{"formula": "Ba2Pd2In", "sg": "No. 15", "case": "compare: mixture", "xc": "RPBE against the same mixture", "energy above the competing-phase mixture (RPBE) [meV per atom]": -7}